DFT results

compound & case & functional & remark & core-level C 1s binding-energy shift (relative to C bonded to O and Co in gaseous CCTBA, a mean over 6 such atoms, after adding the adsorbate-free surface's work function) [eV] \\
\hline
clean (100) surface of TiN & C atom (in C11H10Co2O5; bonded to O and 2 Co) of the adsorbed product of the step CCTBA → CO* + C11H10Co2O5* (CCTBA dissociates at its Co-C bond), adsorbed at a surface density of 0.86 × 10¹⁴ per cm² & PBEsol ΔSCF on r2SCAN+rVV10 geometries & not checked against measurements; the product may have lower forms & -4.27 \\